DFT results

## (010) face of NiSi in the MnP structure beneath a thin ruthenium layer quenched from the melt, 30 atoms/nm² layer, averaged over 2 samples, 114 Å² surface cell
r2SCAN results
remark: a learned potential made the layer
mean interatomic distance of bonded Ni–Ru pairs linking added atoms and substrate: 2.73 Å
mean interatomic distance of bonded Si–Ru pairs linking added atoms and substrate: 2.50 Å